Simulation summary

Formula  System  Theory  Remark  Result
methylated amorphous SiO2 (a model of SiOCH), with 2.8 Si-CH3 and 1.4 OH per nm²  reaction O-H* + RuCpEt(CO)2 → O-Ru(C5H5)(CO)2* + C2H6 (RuCpEt(CO)2 = dicarbonyl(cyclopentadienyl)(ethyl)ruthenium) at a full inhibitor layer of acetic acid (bound by AcOH + OH* → C2H3O2* + H2O; 0.7 per nm²), 1.45 nm² cell, gas at 10 Pa  transition-state theory on optB88-vdW//r2SCAN+rVV10  not checked against measurements; one patch of a glass that a learned potential made; the slab may have a lower form; with estimated vibrations  log10 of the net rate per site in s⁻¹, ignoring competing reactions (150 °C) -18.4; log10 of the net rate per site in s⁻¹, ignoring competing reactions (250 °C) -15.2; log10 of the net rate per site in s⁻¹, ignoring competing reactions (350 °C) -12.9
surface product of Ru(tmm)(CO)3 + O-H* → O-Ru(CO)3(tmm·H)* on a-Al2O3 with 7.2 OH sites per square nanometer  reaction Ru(CO)3(tmm·H)* + H2 → Ru(CO)2(tmm·H)(H2)* + CO, 1.11 nm² surface unit cell, gas-phase pressure of 10 Pa  transition-state theory on HSE06-D3(BJ)//r2SCAN+rVV10  not checked against measurements; a higher saddle may lie on the way; a lower path may exist; one patch of a glass that a learned potential made; the ligand could probably leave far faster unaided; the precursor's own reaction is doubtful; the saddle covers only part of the step; the saddle may be that of another motion; the slab has a lower form; with estimated vibrations  log10 of the net rate per site in s⁻¹, ignoring competing reactions (150 °C) -9.3; log10 of the net rate per site in s⁻¹, ignoring competing reactions (250 °C) -6.3; log10 of the net rate per site in s⁻¹, ignoring competing reactions (350 °C) -4.3; log10 of the net rate per site in s⁻¹, ignoring competing reactions (450 °C) -2.8
bare Ru(0001)  reaction Ru(chd)(CO)3 → C9H7O3Ru* + H* (by C-H scission; Ru(chd)(CO)3 = tricarbonyl(1,3-cyclohexadiene)ruthenium) at a full inhibitor layer of butylphosphonic acid (bound by BuPO3H2 → PC4H10O3* + ½ H2; 5.7 per nm²), 1.57 nm² cell, gas at 10 Pa  transition-state theory on optB88-vdW//r2SCAN+rVV10  not checked against measurements; a surface atom is drawn up, over an unknown barrier; from a constrained structure, not a true saddle; the final products' energy is unknown; the reference layer relaxed to a lower form; with estimated vibrations  log10 of the net rate per site in s⁻¹, ignoring competing reactions (150 °C) -72.8; log10 of the net rate per site in s⁻¹, ignoring competing reactions (250 °C) -59.7; log10 of the net rate per site in s⁻¹, ignoring competing reactions (350 °C) -50.7
a-Si3N4 with 4.3 NH2/nm² and 4.3 NH/nm²  reaction Mo(PhEt)2 → Mo(PhEt)* + PhEt (Mo(PhEt)2 = bis(ethylbenzene)molybdenum) at a full inhibitor layer of acetylacetone (enol) (bound by Hacac + NH2* → C5H7O2* + NH3; 3.4 per nm²), 1.16 nm² surface unit cell, gas-phase pressure of 10 Pa  transition-state theory on rev-vdW-DF2//r2SCAN+rVV10  not checked against measurements; from a constrained structure, not a true saddle; its edge-sharing tetrahedra may be unusually reactive; its electronic state is in doubt; one patch of a glass that a learned potential made; the final products' energy is unknown; the slab has a lower form; with estimated vibrations  log10 of the net rate per site in s⁻¹, ignoring competing reactions (150 °C) -91.8; log10 of the net rate per site in s⁻¹, ignoring competing reactions (250 °C) -74.9; log10 of the net rate per site in s⁻¹, ignoring competing reactions (350 °C) -63.5
non-crystalline HfO2 with 6.7 surface OH groups per square nanometer  reaction O-H* + Hf(MeCp)2Me(OMe) → O-Hf(MeCp)2Me* + MeOH (Hf(MeCp)2Me(OMe) = methoxo(methyl)bis(methylcyclopentadienyl)hafnium) at a full inhibitor layer of bis(dimethylamino)dimethylsilane (bound by SiMe2(NMe2)2 + H* → SiC4H12N* + C2H7N; 1.7 per nm²), 1.19 nm² surface unit cell, gas-phase pressure of 10 Pa  transition-state theory on optB88-vdW//r2SCAN+rVV10  not checked against measurements; a product has no bond to the surface, and might desorb; a surface atom is drawn up, over an unknown barrier; from a constrained structure, not a true saddle; one patch of a glass that a learned potential made; with estimated vibrations  log10 of the net rate per site in s⁻¹, ignoring competing reactions (150 °C) -15.7; log10 of the net rate per site in s⁻¹, ignoring competing reactions (250 °C) -13.5; log10 of the net rate per site in s⁻¹, ignoring competing reactions (350 °C) -12.0
clean W(110) surface  reaction Mo(PhEt)2 → C16H19Mo* + H* (by C-H scission; Mo(PhEt)2 = bis(ethylbenzene)molybdenum) at a full inhibitor layer of (dimethylamino)trimethylsilane (bound by SiMe3(NMe2) → SiC5H14N* + ½ H2; 2.0 per nm²), 1.48 nm² surface unit cell, gas-phase pressure of 10 Pa  transition-state theory on r2SCAN+rVV10  not checked against measurements; a structure isn't fully relaxed; an unconfirmed saddle; assumes that the H is carried off; other bonds change too; the inhibitors move aside, over an unknown barrier; with estimated vibrations  log10 of the net rate per site in s⁻¹, ignoring competing reactions (150 °C) -4.0; log10 of the net rate per site in s⁻¹, ignoring competing reactions (250 °C) -3.8; log10 of the net rate per site in s⁻¹, ignoring competing reactions (350 °C) -3.7